orthorhombic Nb2Ni in Cmmm, chemically ordered, Cmmm
functional: optB86b-vdW
remark: doubtful: it includes the strain energy of another functional's geometry
energy relative to the Fmmm order: 91.32 meV/atom

orthorhombic Cs2Ca2H2Cl3F in Cmme
functional: r2SCAN
energy relative to the Fmmm order: -2.643 meV/atom